| Formula | Space group | Method | Remark | d11 [pC/N] | d12 [pC/N] | d13 [pC/N] | d14 [pC/N] | d15 [pC/N] | d16 [pC/N] |
|---|---|---|---|---|---|---|---|---|---|
| Gd4Zr3O12 | P1 | r2SCAN and HSE06 | signs depend on the cell's orientation | 0.0 | -0.4 | -0.9 | 0.9 | 1.1 | 1.1 |